DFT results

Crystal & Space group & System & Method & Remark & Result \\
\hline
bare Pd(111) & - & O atom (in O2; bonded to O, and to Pd of the surface) of reacted O3 (split into O2 (on Pd) and O (on Pd)), coverage 0.95 per nm² & r²SCAN ΔSCF on r²SCAN+rVV10 geometries & other products may be lower & core-level O 1s binding energy (from the Fermi level, calibrated to one measured line) 530.55 eV \\
Ga-Zn-O in the amorphous phase (Ga:Zn at. ratio 2:1) & - & O atom (bonded to 2 Ga and 1 Zn; 3.14 Å from the defect) at interstitial H (charge -1; as a hydroxyl; nearest metals Ga at 2.4 Å, Ga at 2.6 Å, Ga at 2.9 Å, Zn at 3.0 Å and Ga at 3.1 Å) & LAK on r²SCAN geometries & such values missed their lab check; a learned potential made the glass; metals trap two of the electrons & quadrupole coupling C_Q of ¹⁷O -2.68 MHz \\
single Cu adatom at a densely packed step edge of Pt(100) & - & - & transition-state theory on RPBE with r²SCAN+rVV10's prefactor & the same calculation in r2SCAN+rVV10 missed its lab check on barriers & rate per path of hopping on the terrace (25 °C) 21 s⁻¹; rate per path of hopping on the terrace (100 °C) 3800 s⁻¹; rate per path of hopping on the terrace (250 °C) 1.5e+06 s⁻¹; rate per path of hopping on the terrace (400 °C) 4e+07 s⁻¹ \\
monoclinic (P21/c) ZrO2 with Ga on 9.38% of the cation sites and V on 9.38% of the cation sites & - & stress-free, one quasi-random Zr26Ga3V3O64 cell & r²SCAN+rVV10 & - & mean static permittivity (at fixed strain) 22.2; lowest principal static permittivity (at fixed strain) 17.1; middle principal static permittivity (at fixed strain) 23.4; highest principal static permittivity (at fixed strain) 26.1 \\
Ta & #229 & F atoms randomly occupying interstitial sites, concentration of 6.0 per 100 host sites & DFT-PBEsol & - & shortest distance from F to the nearest F 2.18 Å; shortest distance from F to the nearest Ta 2.03 Å; shortest distance from Ta to the nearest Ta 2.56 Å \\
gas-phase ion-pair formation e⁻ + Pt(C2Me2)(CO)2 → Pt(C2Me2)(CO)⁻ + CO⁺ + e⁻ & - & C2Me2: 2-butyne & r²SCAN-D4//ωB97X-D3(BJ) & not checked against measurements & thermochemical threshold energy at 0 K 14.54 eV \\
β-Ga₂O₃ & #12 & bromine on the oxygen site (BrO), +1 charged defects at 1 × 10²⁶ m⁻³, on the 3-coordinated O site linking two Ga-centered octahedra, ignoring scattering by free electrons and holes & r²SCAN + T-matrix and Boltzmann transport & this method missed its lab check on dopants that give free carriers; the defect's scattering is probably a little low; the longest shear waves are probably too slow & mean phonon-defect scattering rate (1 THz) 0.42 ns⁻¹ \\
C-doped GaAlAs₂ (P-4m2, 6.25% of Ga sites substituted, 6.8×10²⁰ cm⁻³) & - & neutral dopants arranged periodically in an ordered alloy, fixed undoped r2SCAN cell, without spin-orbit interaction & TASK on r²SCAN geometries & not checked against measurements; the conduction band edge is ill-defined & shift on doping of the lowest level into which the conduction band edge splits (majority spin) -1.184 eV; spectral weight of the lowest level into which the conduction band edge splits (majority spin) 17 %; shift on doping of the second-lowest level into which the conduction band edge splits (majority spin) -0.100 eV; spectral weight of the second-lowest level into which the conduction band edge splits (majority spin) 44 %; shift on doping of the third-lowest level into which the conduction band edge splits (majority spin) 0.108 eV; spectral weight of the third-lowest level into which the conduction band edge splits (majority spin) 17 % \\
sulfur on the oxygen site near the a-HfO₂/1L-MoS₂ interface & - & 1.4 Å into the amorphous HfO2 from interface 2, at a site bonded to 3 Hf, Fermi level at the VBM of monolayer MoS2, against orthorhombic S8 and O2 molecules & HSE06+D3(BJ) & one site in one model; a nearby site is lower; a lower state of another sort isn't counted; includes a wider rearrangement of the stack; not checked against measurements & formation energy (charge +3) -1.79 eV \\
Ga-Zn-O in the amorphous phase (Ga:Zn at. ratio 1:5) & - & Zn atom (bonded to 4 O; 3.74 Å from the defect) at interstitial H (charge -1; as H on metal; nearest metals Zn at 1.6 Å, Zn at 1.7 Å, Zn at 2.4 Å, Zn at 2.4 Å and Zn at 3.0 Å) & DFT (r2SCAN) & not checked against measurements; a learned potential made the glass; usually not the lowest form at this charge; without the cell's charged background, about 0.2 eV higher per unit of positive charge; with the core hole its sign may differ & initial-state Zn 1s binding-energy shift (relative to its element's mean in the defect-free film) 0.10 eV; initial-state Zn 1s binding-energy shift (relative to the same atom without the defect) -0.02 eV \\
Sb atom dissolved interstitially in amorphous W₂C & - & relaxation started from the biggest holes in the network, averaged over sites & DFT (r2SCAN) & not checked against measurements; a learned potential made the glass; an estimate, as the glass settled further at some sites & solution energy (against bulk Sb) 2.70 eV \\
TaC & #225 & freestanding 0.63 nm thick membrane with (110) surface orientation, made, 4-layer slab at 300 K, current in the [11̄0] direction & PBEsol + non-self-consistent spin-orbit coupling on rescaled r²SCAN geometries & not checked against measurements & ballistic conductance per width (Fermi level shifted by -0.2 eV) 5.99 G₀/nm; ballistic conductance per width (Fermi level shifted by -0.1 eV) 6.11 G₀/nm; ballistic conductance per width (Fermi level shifted by +0.1 eV) 5.51 G₀/nm; ballistic conductance per width (Fermi level shifted by +0.2 eV) 4.02 G₀/nm \\
Rh atom dissolved interstitially in amorphous La₂O₃ & - & q = +3 e, Fermi level in mid-gap, arithmetic mean over the global-minimum sites of the cells & PBEsol on r²SCAN geometries & not checked against measurements; a learned potential made the glass; the glass settled further in some cells & solution energy (against bulk Rh) 2.86 eV; solution energy (against a free Rh atom) -3.81 eV \\
acetylacetone (enol) adsorbed on β-Si3N4(0001) with 6.0 Cl and 6.0 NH per nm² & - & not dissociated, surface concentration 0.67E14 cm-2 & r²SCAN+rVV10 & not checked against measurements & adsorption energy (negative if bound) -0.42 eV \\
bare (111)-oriented aluminum surface & - & ordered monolayer of the alkyne C6H10 (R-C≡CH → RCC* + ½ H2, R = butyl), coverage 4.84 molecules nm⁻², 1 per surface cell & optB88-vdW on rev-vdW-DF2 geometries & this kind of calculation missed its lab check; such changes were mostly too negative; noisy by about 0.05 eV; a thicker slab binds a little more weakly & change in work function on coating -1.35 eV \\
amorphous In-Ga-Zn-O (In:Ga:Zn = 1:2:1) & - & O atom (neighbours Ga at 1.83 Å (which has 3 O), Ga at 1.88 Å (4 O), Ga at 2.00 Å (5 O); 2.79 Å from the defect) at an O vacancy (charge +1; the missing O was bonded to 3 Ga; nearest metals Ga at 1.8 Å, Ga at 1.9 Å, Ga at 2.2 Å, Zn at 2.8 Å and Ga at 3.5 Å) & DFT (r2SCAN) & a learned potential made the glass; this form is never the stable one in HSE06 & net s spin on the atom (in its PAW sphere) 0.006 electrons; net p spin on the atom (in its PAW sphere) 0.057 electrons \\